First-principles data

| Crystal | System | Theory | Remark | Result |
|---|---|---|---|---|
| non-crystalline SiO2 with 4.1 surface OH per nm² | reaction O-H* + SiMe3Cl → O-SiMe3* + HCl (first ligand exchange), 1.45 nm² cell | RPBE//r2SCAN+rVV10 | not checked against measurements; one patch of a glass that a learned potential made; the reference surface relaxed to a lower form | adsorption energy of the reactant before it reacts (negative values mean binding) 0.15 eV; reaction energy ΔE, separated reactants → separated products 0.20 eV; energy of the separated products relative to the separated reactants, at the best site found 0.27 eV; energy of the adsorbed products relative to the separated reactants, before desorption 0.33 eV; desorption energy of the gaseous product -0.13 eV |
| 2×1-reconstructed clean Si(001) | reaction Si3H8(g) → Si2H5* + SiH3* (dissociative adsorption; the two halves go to facing atoms of two dimer rows) at whichever two nearby dimer atoms give the lowest path (bare Si and bare Si), 2.36 nm² cell | RPBE//r2SCAN+rVV10 | not checked against measurements | adsorption energy of the reactant before it reacts (negative values mean binding) 0.19 eV; energy of reaction from isolated reactants to product, at the best site identified -1.70 eV |